When NaGd15Ti15PO48 (P1) is calculated with r²SCAN+U, the maximum local magnetic moment is 6.85 μB, the saturation magnetic polarisation Js is 1.11 T and the FM stabilisation energy against the most favourable competing order is -23 meV per magnetic atom.